Formula & Symmetry & Case & Method & Remark & Defect formation energy [eV] \\
\hline
hexagonal CsRbY$_{2}$Se$_{4}$ & P$\bar{6}$m2, #187 & neutral missing Y atom, pure-element reservoirs, 32-atom supercell & DFT-LDA & doubtful: it includes the strain energy of another functional's geometry & 8.69 \\